First-principles data

Within r2SCAN+rVV10, an N atom (bonded to O and Co, and to Ni and Al of the surface) of intact adsorbed Co(CO)3(NO) on clean NiAl(110) (coverage 1.08 per nm²) is found to have a N-O bond distance of 1.41 Å, a N-Co bond distance of 1.87 Å, a N(adsorbate)-Ni(surface) bond distance of 1.87 Å, a N(adsorbate)-Al(surface) bond distance of 1.90 Å and a height along the surface normal, measured from the adsorbate-free slab's topmost heavy atom of 1.2 Å. N on O's site next to Si on In's site in bixbyite In2O3 in Ia-3 (charge +3, C1 symmetry) was studied in PBEsol at r2SCAN's lattice, where its nitrogen–oxygen bond distance in the defect center equals 1.354 Å and its mean Si–O distance (defect Si to 2 O neighbours) equals 1.742 Å. A Nᵢ-F(O) pair in monoclinic HfO₂ (charge 0, at a 3-fold site of O, C1 symmetry) was studied in PBEsol at r2SCAN's lattice, where its nitrogen–oxygen bond distance in the defect center equals 1.490 Å and its mean F–Hf distance (defect F to 3 Hf neighbours) equals 2.199 Å. The Nᵢ defect in monoclinic ordered Hf₀.₅Zr₀.₅O₂ in Pc (polar orthorhombic phase, Hf and Zr in alternate (001) planes, charge +1, C1 symmetry) was studied in r²SCAN, where its length of the shortest N–O bond at the defect center equals 1.403 Å and its total magnetic moment (spin contribution) equals 0 μ_B. Within r²SCAN, a N(O)-Ge(La) pair in hexagonal La₂O₃ in P3̄m1 (charge +2, at a 4-fold site of O, C1 symmetry) (remark: further local modes may be missing) is found to have a nitrogen–oxygen bond distance in the defect center of 1.513 Å and a total magnetic moment (spin contribution) of 0 μ_B. Within PBEsol at r2SCAN's lattice, Li on Zn's site next to N on O's site in InGaZnO4 in P2/m (Ga and Zn ordered in rows, charge +3, C1 symmetry) (remark: further local modes may be missing) is found to have a length of the shortest N–O bond at the defect center of 1.328 Å and a mean Li–O distance (defect Li to 2 O neighbours) of 1.795 Å. Within HSE06 at r2SCAN's lattice, N on O's site in alpha-Al2O3 in R-3c (charge +2, C1 symmetry) is found to have a nitrogen–oxygen bond distance in the defect center of 1.436 Å. The Nᵢ defect in monoclinic ZrO₂ in P2₁/c (charge -1, at a 3-fold site of O, C1 symmetry) was studied in HSE06 at r2SCAN's lattice (remark: the structure may be metastable in r2SCAN), where its nitrogen–oxygen bond distance in the defect center equals 1.463 Å. A N(O)-Mg(Sc) pair in cubic Sc₂O₃ (charge +2, C1 symmetry) was studied in RPBE at r2SCAN's lattice, where its nitrogen–oxygen bond distance in the defect center equals 1.277 Å and its mean Mg–O distance (defect Mg to 4 O neighbours) equals 2.015 Å. An Y(Ti)-N(O) pair in anatase (TiO₂) (charge +1, C1 symmetry) was studied in RPBE at r2SCAN's lattice, where its nitrogen–oxygen bond distance in the defect center equals 1.354 Å.